r²SCAN run on Np2TlBr8 [P-1], 237Np Mössbauer spectrum finished: Np isomer shift relative to NpAl2 = 17 mm/s
r²SCAN run on ReSmBa2O6 [Fm-3m] finished: interband ε_2 at 0.5 eV = 0.46, interband ε_2 at 0.75 eV = 0.04, interband ε_2 at 1 eV = 0.06, interband ε_2 at 1.25 eV = 5.6, interband ε_2 at 1.5 eV = 5.7, interband ε_2 at 2 eV = 0.01